rev-vdW-DF2 run on pristine Cu2O(111), ordered monolayer of the phosphonic acid C2H7O3P (R-PO(OH)2 → RPO3H* + H*, R = ethyl, H* on a surface anion), coverage 4.84 molecules nm⁻², 3 per surface cell (remark: this kind of calculation missed its lab check; such changes were mostly too negative; a non-stoichiometric surface may be more stable; not every molecule is bonded to the surface; protons moved, so the layer isn't quite the equation's product; includes a rearrangement of the surface) finished: WF shift vs. uncoated substrate (flat-band vacuum-level step) = -1.14 eV
optB88-vdW on rev-vdW-DF2 geometries run on pristine Ag(111), ordered monolayer of the phosphonic acid C4H11O3P (R-PO(OH)2 → RPO3H* + ½ H2, R = butyl), coverage 4.63 molecules nm⁻², 1 per surface cell (remark: this kind of calculation missed its lab check; such changes were mostly too negative; noisy by about 0.05 eV) finished: work function shift ΔΦ on coating = -0.76 eV